Crystal, Space group, Case, Functional, DFT-HSE06 adsorption energy of atomic chlorine [eV], OH adsorption energy (HSE06) [eV], HSE06 adsorption energy of Cl relative to that of OH [eV]
Mg2Ti9N10, P-3m1, (0001)-oriented surface, the study of adsorption in HSE06 (starting from r²SCAN's structures), -2.09, -2.03, -0.06